[r2SCAN] ferroelectric LiNbO3, Pt interstitial (remark: the guest may have taken a host atom's site): distance from the Pt atom to its nearest neighbour, O (charge +6) = 1.90 Å, distance from the Pt atom to its nearest neighbour, O (charge +5) = 1.94 Å, distance from the Pt atom to its nearest neighbour, O (charge +4) = 2.01 Å, distance from the Pt atom to its nearest neighbour, O (charge +2) = 2.03 Å, distance from the Pt atom to its nearest neighbour, O (charge 0) = 2.00 Å